DFT results

Within r²SCAN on r²SCAN+rVV10 geometries, a surface Ir atom (bonded to 9 Ir, and to C of the adsorbate; 1.2 Å below the adsorbate-free surface's top heavy atom; one of 2 alike) beside reacted dicobalt hexacarbonyl tert-butylacetylene (split into C10H10Co2O4 (on Ir), CO (on Ir and O) and CO2 (with O from the slab, with no bond to the surface)) on Ir(111), with a quarter layer of O in fcc hollows (2×2) (coverage 0.98 per nm²) (remark: other products may be lower) is found to have a Bader effective charge of iridium in the ground state of 0.05 e, a Bader charge on core-ionised Ir, counting the hole's positive charge of -0.12 e and a range of initial-state Ir 4f7/2 core-level shifts among like atoms (max − min) of 0.21 eV.